Q: What does LDA give for tetragonal ZrIr₂Au (space group P4/mmm, #123)?
A: The N(E) within ~0.2 eV of EF is 0.714 states/eV per atom and the Fermi velocity averaged over the Fermi surface is 3.571 10⁵ m/s.

Task: estimate the AM05 result for Hf2Ti4PtSb (space group Pm).
Answer: N(E) within ~0.2 eV of EF 0.960 states/eV per atom

Q: What does vdW-DF2 give for hexagonal YRh₃B₂ (space group P6/mmm, #191)?
A: The N(E) within ~0.2 eV of EF is 0.412 states/eV per atom.

Task: estimate the LDA (VWN) result for δ-AuSn (under biaxial strain of +2% in the (0001) plane).
Answer: N(E) within ~0.2 eV of EF 0.340 states/eV per atom and Fermi velocity averaged over the Fermi surface 11.27 10⁵ m/s